DFT results

1T-CrS2 was studied in rVV10, where its near-Fermi-level density of states (DOS, window half-width ≈ 0.2 eV) equals 0.670 states/eV per atom, its mean Fermi speed equals 2.708 10⁵ m/s, its spin polarization near the Fermi level equals 83.96 % and its max. atomic spin moment ms equals 2.199 μB.

ZnBi2O6 (P4_2/mnm, #136) (under biaxial strain of +2% in the (001) plane) was studied in LAK, where its mean atomic volume equals 14 Å3/atom.

Within GFN1-xTB (tight binding), InAlP2 (P-4m2, #115) (uniaxial [110] strain of +0.5%) is found to have a strain energy per atom of 0.104 meV/atom and an applied uniaxial stress (σ > 0 for tension) of 0.281 GPa.

MgCd3Zn2S6 (P3m1, #156) was studied in GGA-PBEsol, where its reciprocal of the direction-averaged inverse hole effective mass equals 0.444 m_e, its isotropic shear modulus μ (Hill approximation) equals 20.75 GPa, its Hill-averaged Young's modulus equals 56.27 GPa, its stiffness matrix element C11 equals 91.62 GPa and its stiffness matrix element C12 equals 51.63 GPa.

Within GGA-PBEsol, GeSi2 (P3m1, #156) (uniaxial [0001] strain of -3%) is found to have a mean atomic volume of 21 Å3/atom.

A 2D form of GaSe (lattice fixed to that of GaTe) was studied in rSCAN, where its IP equals 5.9 eV.

CsHClF (Ima2, #46) (under biaxial strain of -0.5% in the (010) plane) was studied in GGA-PBEsol (remark: without LO-TO splitting), where its maximum zone-center phonon frequency (no LO-TO splitting) equals 2357 1/cm.

Within LDA (VWN), Co2HfSi2 (I4/mmm) is found to have a near-Fermi-level density of states (DOS, window half-width ≈ 0.2 eV) of 0.540 states/eV per atom.

HfSi2N4 (P2_1/m, #11) (lattice fixed to that of GeSi2N4) was studied in HSE06@PBE, where its calculated band gap equals 3.7 eV.

Within DFT-LDA, AlB7N8 (Imm2, #44) (6 GPa) is found to have a mean atomic volume of 8 Å3/atom.

Within PBE+D3(BJ), Ga4TeSeS2 (P3m1, #156) is found to have a conduction-band effective mass of 0.14 m_e.

Within GGA-PBE, Si2GeSn (R3m, #160) is found to have a mean atomic volume of 25 Å3/atom.

otavite (CdCO3) (R-3c) was studied in GLLB-SC, where its conduction-band effective mass equals 0.59 m_e.

Within PET-OMat-S (machine-learned potential), Ga2TeS (R-3m, #166) (under biaxial strain of +0.5% in the (10-10) plane) is found to have a mean atomic volume of 22 Å3/atom.

Within LDA+U, CoZnO3 (R-3, #148) (uniaxial [0001] strain of +1%) is found to have a max. atomic spin moment ms of 0.590 μB.

Within r2SCAN meta-GGA, BaCaTi2O6 (P4/mmm) (+1.6% uniaxial strain along [110]) is found to have a calculated band gap of 2.2 eV.

Within PW91, AuAg4 (R-3m) is found to have a heat of formation of 0.0 eV per atom.

Zr7P4O8 (P-1) (+1.5% uniaxial strain along [010]) was studied in GGA-PBEsol, where its mean atomic volume equals 16 Å3/atom.

Within r2SCAN meta-GGA, Y3Pd4 (R-3, #148) (uniaxial [0001] strain of +1.5%) is found to have a calculated band gap of 0.0 eV.

1T-VTe2 (P-3m1) was studied in DFT-LDA (remark: doubtful), where its heat of formation equals -0.3 eV per atom.

Within WC, beta-NiH (remark: doubtful) is found to have a near-Fermi-level density of states (DOS, window half-width ≈ 0.2 eV) of 0.419 states/eV per atom.

GeTiO4 (F-43m, #216) (under biaxial strain of -4.5% in the (001) plane) was studied in GGA-PBE, where its density equals 2.268 g cm⁻³, its average nearest-neighbor distance ⟨dNN⟩ equals 1.749 Å, its d_min(Ti–first shell) equals 1.797 Å, its maximum distance from Ti to its first-shell neighbors equals 1.797 Å and its εzz (z normal to the (001) plane) equals 6.663 %.

Rb3NbO8 (I-42m, #121) (-1.5% (100) biaxial strain, out-of-plane dimension fixed) was studied in GGA-PBE (remark: doubtful), where its reciprocal of the direction-averaged inverse hole effective mass equals 4.413 m_e.

Within GGA-PBE, Ba2Mn3As4 (I222) is found to have an a of 5.875 Å, a b-axis lattice constant of 11.79 Å and a lattice parameter c of 12.45 Å.